BiMnLaO [P4/nmm, #129], temperature: 300 by r²SCAN → four-phonon contribution to the total scattering rate of heat-carrying phonons at 300 K (BTE, r2SCAN) 7.0 %, phonon mean-free-path at a normalised accumulated thermal conductivity of 0.5 at 300 K (Peierls–Boltzmann equation, r²SCAN) 30.5 nm
CrSi<sub>2</sub>O<sub>5</sub> [Pnma, #62], temperature: 300 by r²SCAN → four-phonon contribution to the total scattering rate of heat-carrying phonons at 300 K (BTE, r2SCAN) 26.8 %, phonon mean-free-path at a normalised accumulated thermal conductivity of 0.5 at 300 K (Peierls–Boltzmann equation, r²SCAN) 7.8 nm
BiTa3S6 [R-3c], temperature: 300 by r²SCAN → four-phonon contribution to the total scattering rate of heat-carrying phonons at 300 K (BTE, r2SCAN) 10.0 %, phonon mean-free-path at a normalised accumulated thermal conductivity of 0.5 at 300 K (Peierls–Boltzmann equation, r²SCAN) 57.7 nm
AlCrB<sub>2</sub>O<sub>6</sub> [C2/m, #12], temperature: 300, grain: 20 by r²SCAN → four-phonon contribution to the total scattering rate of heat-carrying phonons at 300 K (BTE, r2SCAN) 3.1 %, phonon mean-free-path at a normalised accumulated thermal conductivity of 0.5 at 300 K (Peierls–Boltzmann equation, r²SCAN) 55.2 nm
CuInCr4S8 [F-43m], temperature: 300 by r²SCAN → four-phonon contribution to the total scattering rate of heat-carrying phonons at 300 K (BTE, r2SCAN) 6.1 %, phonon mean-free-path at a normalised accumulated thermal conductivity of 0.5 at 300 K (Peierls–Boltzmann equation, r²SCAN) 127.3 nm
Fe8OsAl6Si9 [P-1], temperature: 300 by r²SCAN → four-phonon contribution to the total scattering rate of heat-carrying phonons at 300 K (BTE, r2SCAN) 2.9 %, phonon mean-free-path at a normalised accumulated thermal conductivity of 0.5 at 300 K (Peierls–Boltzmann equation, r²SCAN) 74.1 nm
CoZnS<sub>2</sub> [P-4m2, #115], temperature: 300 by r²SCAN → four-phonon contribution to the total scattering rate of heat-carrying phonons at 300 K (BTE, r2SCAN) 19.9 %, phonon mean-free-path at a normalised accumulated thermal conductivity of 0.5 at 300 K (Peierls–Boltzmann equation, r²SCAN) 440.4 nm
Al<sub>2</sub>AuCsTe<sub>4</sub> [C2/c, #15], temperature: 300 by r²SCAN → four-phonon contribution to the total scattering rate of heat-carrying phonons at 300 K (BTE, r2SCAN) 14.7 %, phonon mean-free-path at a normalised accumulated thermal conductivity of 0.5 at 300 K (Peierls–Boltzmann equation, r²SCAN) 1.4 nm
Lu3VO7 [C2/m], temperature: 300 by r²SCAN → four-phonon contribution to the total scattering rate of heat-carrying phonons at 300 K (BTE, r2SCAN) 11.8 %, phonon mean-free-path at a normalised accumulated thermal conductivity of 0.5 at 300 K (Peierls–Boltzmann equation, r²SCAN) 41.0 nm
Ag5Mn4Ga5CrTe15 [Cm], temperature: 300 by r²SCAN → four-phonon contribution to the total scattering rate of heat-carrying phonons at 300 K (BTE, r2SCAN) 17.3 %, phonon mean-free-path at a normalised accumulated thermal conductivity of 0.5 at 300 K (Peierls–Boltzmann equation, r²SCAN) 72.9 nm
Gd2Si2O7 [Fd-3m], temperature: 300 by r²SCAN → four-phonon contribution to the total scattering rate of heat-carrying phonons at 300 K (BTE, r2SCAN) 9.3 %, phonon mean-free-path at a normalised accumulated thermal conductivity of 0.5 at 300 K (Peierls–Boltzmann equation, r²SCAN) 20.9 nm
rutile MnF<sub>2</sub>, temperature: 300 by r²SCAN → four-phonon contribution to the total scattering rate of heat-carrying phonons at 300 K (BTE, r2SCAN) 16.0 %, phonon mean-free-path at a normalised accumulated thermal conductivity of 0.5 at 300 K (Peierls–Boltzmann equation, r²SCAN) 10.4 nm
kahlenbergite (Al<sub>11</sub>KO<sub>17</sub>), temperature: 300 by r²SCAN → four-phonon contribution to the total scattering rate of heat-carrying phonons at 300 K (BTE, r2SCAN) 7.0 %, phonon mean-free-path at a normalised accumulated thermal conductivity of 0.5 at 300 K (Peierls–Boltzmann equation, r²SCAN) 15.9 nm
GdSbSiO6 [P312], temperature: 300 by r²SCAN → four-phonon contribution to the total scattering rate of heat-carrying phonons at 300 K (BTE, r2SCAN) 3.6 %, phonon mean-free-path at a normalised accumulated thermal conductivity of 0.5 at 300 K (Peierls–Boltzmann equation, r²SCAN) 39.3 nm
MoC [I4<sub>1</sub>md, #109], temperature: 300 by r²SCAN → four-phonon contribution to the total scattering rate of heat-carrying phonons at 300 K (BTE, r2SCAN) 1.0 %, phonon mean-free-path at a normalised accumulated thermal conductivity of 0.5 at 300 K (Peierls–Boltzmann equation, r²SCAN) 244.8 nm, r2SCAN isotope effect P = (κ<sub>pure</sub> − κ<sub>nat</sub>)/κ<sub>nat</sub> on the lattice thermal conductivity at 300 K 81.2 %
TcIrMg<sub>2</sub>O<sub>6</sub> [P2<sub>1</sub>/c, #14], temperature: 300 by r²SCAN → four-phonon contribution to the total scattering rate of heat-carrying phonons at 300 K (BTE, r2SCAN) 15.3 %, phonon mean-free-path at a normalised accumulated thermal conductivity of 0.5 at 300 K (Peierls–Boltzmann equation, r²SCAN) 14.3 nm
Ba2CrOsO6 [Fm-3m], temperature: 300 by r²SCAN → four-phonon contribution to the total scattering rate of heat-carrying phonons at 300 K (BTE, r2SCAN) 3.0 %, phonon mean-free-path at a normalised accumulated thermal conductivity of 0.5 at 300 K (Peierls–Boltzmann equation, r²SCAN) 64.3 nm
CuPt3O4 [Pmna], temperature: 300 by r2SCAN+rVV10 → four-phonon contribution to the total scattering rate of heat-carrying phonons at 300 K (BTE, r2SCAN) 10.3 %, phonon mean-free-path at a normalised accumulated thermal conductivity of 0.5 at 300 K (Peierls–Boltzmann equation, r²SCAN) 207.4 nm
low-temperature 2H-MnBaO<sub>3</sub>, temperature: 300 by r²SCAN → four-phonon contribution to the total scattering rate of heat-carrying phonons at 300 K (BTE, r2SCAN) 13.9 %, phonon mean-free-path at a normalised accumulated thermal conductivity of 0.5 at 300 K (Peierls–Boltzmann equation, r²SCAN) 24.7 nm
beta-CdTeO<sub>3</sub> [Pnma, #62], temperature: 300 by r²SCAN → four-phonon contribution to the total scattering rate of heat-carrying phonons at 300 K (BTE, r2SCAN) 14.9 %, phonon mean-free-path at a normalised accumulated thermal conductivity of 0.5 at 300 K (Peierls–Boltzmann equation, r²SCAN) 11.4 nm
MgGd<sub>2</sub>SiO<sub>6</sub> [P2<sub>1</sub>/c, #14], temperature: 300 by r²SCAN → four-phonon contribution to the total scattering rate of heat-carrying phonons at 300 K (BTE, r2SCAN) 3.9 %, phonon mean-free-path at a normalised accumulated thermal conductivity of 0.5 at 300 K (Peierls–Boltzmann equation, r²SCAN) 91.0 nm
Ag2GaNbO2(AsO4)2 [Pna21], temperature: 300 by r2SCAN+rVV10 → four-phonon contribution to the total scattering rate of heat-carrying phonons at 300 K (BTE, r2SCAN) 20.1 %, phonon mean-free-path at a normalised accumulated thermal conductivity of 0.5 at 300 K (Peierls–Boltzmann equation, r²SCAN) 0.9 nm
AlCr<sub>4</sub> [R-3m, #166], temperature: 300 by r²SCAN → four-phonon contribution to the total scattering rate of heat-carrying phonons at 300 K (BTE, r2SCAN) 5.0 %, phonon mean-free-path at a normalised accumulated thermal conductivity of 0.5 at 300 K (Peierls–Boltzmann equation, r²SCAN) 72.0 nm
RbTe<sub>2</sub>O<sub>6</sub> [C2/m, #12], temperature: 300 by r²SCAN → four-phonon contribution to the total scattering rate of heat-carrying phonons at 300 K (BTE, r2SCAN) 14.5 %, phonon mean-free-path at a normalised accumulated thermal conductivity of 0.5 at 300 K (Peierls–Boltzmann equation, r²SCAN) 3.4 nm
orthorhombic VCrO<sub>4</sub>, temperature: 300 by r²SCAN → four-phonon contribution to the total scattering rate of heat-carrying phonons at 300 K (BTE, r2SCAN) 3.3 %, phonon mean-free-path at a normalised accumulated thermal conductivity of 0.5 at 300 K (Peierls–Boltzmann equation, r²SCAN) 75.2 nm
Ge<sub>3</sub>N<sub>4</sub> [I-43d, #220], temperature: 300 by r²SCAN → four-phonon contribution to the total scattering rate of heat-carrying phonons at 300 K (BTE, r2SCAN) 3.2 %
LuGdO<sub>3</sub> [R3c, #161], temperature: 300 by r²SCAN → four-phonon contribution to the total scattering rate of heat-carrying phonons at 300 K (BTE, r2SCAN) 3.4 %, phonon mean-free-path at a normalised accumulated thermal conductivity of 0.5 at 300 K (Peierls–Boltzmann equation, r²SCAN) 104.1 nm
MnLaAsO<sub>6</sub> [P312, #149], temperature: 300 by r²SCAN → four-phonon contribution to the total scattering rate of heat-carrying phonons at 300 K (BTE, r2SCAN) 4.6 %, phonon mean-free-path at a normalised accumulated thermal conductivity of 0.5 at 300 K (Peierls–Boltzmann equation, r²SCAN) 22.6 nm